DFT results

CoMnS2 in R3m
functional: r2SCAN+rVV10
formation enthalpy: -0.78 eV per atom

Cs₂LuIO₆ in #225
functional: r2SCAN+rVV10
formation enthalpy: -1.76 eV per atom

Sr₅Ta₄O₁₅ in #165
functional: HSE06
formation enthalpy: -3.14 eV per atom

VMo₃O₆ in #155
functional: r2SCAN+U
formation enthalpy: -2.06 eV per atom

Ce₃Y₄O₁₂ in #1
functional: r²SCAN
formation enthalpy: -3.78 eV per atom

BaSmIr in #62
functional: r²SCAN
formation enthalpy: -0.46 eV per atom

Na2CuCoF6 in P1
functional: r²SCAN
formation enthalpy: -2.42 eV per atom

TbSF in #129
functional: r²SCAN
formation enthalpy: -3.38 eV per atom

Fe₂Co₃IrSi₂ in #115
functional: r²SCAN
formation enthalpy: -0.39 eV per atom

VWMo in Fmm2
functional: r²SCAN
formation enthalpy: -0.08 eV per atom

Ba3NbSb5 in P63/mcm
functional: r²SCAN
formation enthalpy: -0.85 eV per atom

NaAu(CO₃)₂ in #67
functional: r²SCAN
formation enthalpy: -1.20 eV per atom

NiCrBO₄ in #62
functional: r²SCAN
formation enthalpy: -2.15 eV per atom

Fe₃Co₄Al in #229
functional: PBE
formation enthalpy: -0.19 eV per atom

hexagonal LiSrPO4 in P63
functional: r²SCAN
formation enthalpy: -2.90 eV per atom

KTl in #148, spin polarization neglected
functional: r²SCAN
formation enthalpy: -0.10 eV per atom
lab value: KTl (Cmce): formation enthalpy = -13.5 kcal/mol (298 K)

BeMnTiO₄ in #74
functional: r2SCAN+U
formation enthalpy: -2.65 eV per atom

GdRh3Te6 in R-3
functional: r2SCAN+rVV10
formation enthalpy: -0.68 eV per atom

Li₂CaGeO₄ (lithium calcium germanate) in #121
functional: r²SCAN
formation enthalpy: -2.43 eV per atom

BaCaFe₂O₅ in #83
functional: r²SCAN
formation enthalpy: -2.23 eV per atom

LiCu₂FeO₄ in #15
functional: r²SCAN
formation enthalpy: -1.27 eV per atom

CsBaNbSe₄ in #4
functional: PBE
formation enthalpy: -1.35 eV per atom

LiFeO₂ (lithium iron(III) oxide) in #12
functional: r2SCAN+U
formation enthalpy: -1.92 eV per atom
lab value: LiFeO2 (cubic, Fm-3m): formation enthalpy = -769 kJ/mol (298 K)

Cs₂Tl₃I₇ in #123
functional: r2SCAN+rVV10
formation enthalpy: -0.94 eV per atom